First-principles data

[r²SCAN+rVV10] InMe3 adsorbed on a free monolayer of MoSe2, intact molecule, surface coverage 0.66 nm^-2: shortest In_ads–Se_surf bond distance = 3.14 Å